DFT results

Calculations on the band of the Al-F stretch of F bonded to Al (3 modes per cell) on AlN(0001), with three F for every four top Al atoms (1.0 nm² cell) with rev-vdW-DF2 (remark: the slab has an unscreened polarization field) yield a mean harmonic wavenumber weighted by IR intensity of 783 1/cm.

Calculations on Ru_i in amorphous Y2Si2O7 (charge state +2, averaged over cells) with PBEsol on r2SCAN geometries (remark: not checked against measurements; a learned potential made the glass) yield an overall barrier to travel 10 Å from the most stable position of 3.10 eV.

Calculations on the gas-phase DEA channel SiH3(OAc) + e⁻ → SiH3⁻ + OAc with B2GP-PLYP-D3(BJ)//ωB97X-D3(BJ) (remark: not checked against measurements) yield a thermochemical reaction threshold ΔE(0 K) of 3.59 eV.

Calculations on the gas-phase dissociative ionization e⁻ + TaHCl4 → TaCl4 + H⁺ + 2 e⁻ with CCSD(T)//ωB97X-D3(BJ) (remark: not checked against measurements) yield a thermochemical reaction threshold ΔE(0 K) of 16.08 eV.